Calculated properties

| compound | system | method | remark | molecular adsorption energy (negative if bound) [eV] |
|---|---|---|---|---|
| TiN(111), with a full layer of F in the places of the next N | MoCl5 adsorbed, 0.93 nm² cell | RPBE//r2SCAN+rVV10 | not checked against measurements | 0.14 |
| monoclinic ZrO$_{2}$(-111), hydroxylated (4.5 bridging OH per nm²) | H2O adsorbed on a full inhibitor layer of ethanol (bound by EtOH + OH* → C2H5O* + H2O; 4.5 per nm²), 1.33 nm² cell | HSE06-D3(BJ)//r2SCAN+rVV10 | r2SCAN+rVV10 missed its lab check on layers' densities and losses | -1.18 |
| bare cubic TaN(100), distorted | aniline adsorbed, 1.54 nm² cell | r2SCAN+rVV10 | not checked against measurements; a structure isn't fully relaxed; the ideal slab's distortion is peculiar to this cell | -2.37 |
| amorphous HfO2 with 6.7 OH per nm² | HfCl4 adsorbed on a full inhibitor layer of pivalic acid (bound by tBuCOOH + OH* → C5H9O2* + H2O; 3.3 per nm²), 1.19 nm² cell | rev-vdW-DF2//r2SCAN+rVV10 | not checked against measurements; it binds more strongly between the inhibitors; one patch of a glass that a learned potential made | -0.36 |
| (110) face of tungsten with a half monolayer of atomic oxygen adsorbed in threefold hollow positions (2×1 periodicity) | tricarbonyl(trimethylenemethane)ruthenium adsorbed on a full inhibitor layer of aniline (bound by aniline → C6H6N* + ½ H2; 3.5 per nm²), less one molecule per cell,, 1.70 nm² cell | optB88-vdW//r2SCAN+rVV10 | not checked against measurements | -1.13 |
| Si(100)-(2×1), with one OH and one H on each dimer, and every OH on the same side of the row | HfCl4 adsorbed on a full inhibitor layer of (dimethylamino)trimethylsilane (bound by SiMe3(NMe2) + H* → SiC3H9* + C2H7N; 3.4 per nm²), 1.18 nm² cell | HSE06-D3(BJ)//r2SCAN+rVV10 | not checked against measurements | -0.42 |
| bare Mo(110) | MoO2Cl2 adsorbed on a full inhibitor layer of (dimethylamino)dimethyl(3,3,3-trifluoropropyl)silane (bound by SiMe2(C2H4CF3)(NMe2) → SiC7H15NF3* + ½ H2; 2.0 per nm²), less one molecule per cell,, 1.54 nm² cell | r2SCAN+rVV10 | not checked against measurements | -5.57 |
| a-SiO$_{2}$ with a surface OH coverage of 4.1 per nm² | GaCl3 adsorbed on a full inhibitor layer of (dimethylamino)trimethylsilane (bound by SiMe3(NMe2) + H* → SiC3H9* + C2H7N; 2.8 per nm²), less one molecule per cell,, 1.45 nm² cell | ωB97M-V//r2SCAN+rVV10 | not checked against measurements; one patch of a glass that a learned potential made; the slab has a lower form | -1.10 |
| clean Co(0001) | bis(cyclopentadienyl)cobalt adsorbed on a full inhibitor layer of butanethiol (bound by BuSH → C4H9S* + ½ H2; 6.1 per nm²), less one molecule per cell,, 1.47 nm² cell | rev-vdW-DF2//r2SCAN+rVV10 | not checked against measurements; its electronic state is in doubt | -0.44 |
| clean Cu(111) | bis(cyclopentadienyl)dimethylhafnium adsorbed on a full inhibitor layer of aniline (bound by aniline → C6H6N* + ½ H2; 5.4 per nm²), 1.48 nm² cell | r2SCAN+rVV10 | not checked against measurements | -0.48 |
| clean Pt(111) | MoO2Cl2 adsorbed on a full inhibitor layer of pyridine (bound by pyridine → C5H4N* + ½ H2; 4.2 per nm²), less one molecule per cell,, 1.67 nm² cell | rev-vdW-DF2//r2SCAN+rVV10 | not checked against measurements | -1.20 |
| (0001) face of ruthenium with atomic oxygen adsorbed in one of every four hcp hollows (2×2 periodicity) | MoO2Cl2 adsorbed on a full inhibitor layer of butanethiol (bound by BuSH → C4H9S* + ½ H2; 5.7 per nm²), less one molecule per cell,, 1.76 nm² cell | rev-vdW-DF2//r2SCAN+rVV10 | not checked against measurements; it binds more strongly between the inhibitors; the reference layer relaxed to a lower form | -0.49 |